formula; symmetry; method; 3d-projected electron count per Ti site in the occupied bands; EF-referenced center of mass of the occupied Ti 3d partial DOS [eV]; 3p-projected electron count per Al site in the occupied bands; EF-referenced center of mass of the occupied Al 3p partial DOS [eV]; 2p-projected electron count per C site in the occupied bands; EF-referenced center of mass of the occupied C 2p partial DOS [eV]
Ti4AlC2P; P-6m2, hexagonal; r2SCAN; 2.8; -2.39; 2.3; -2.34; 3.4; -3.27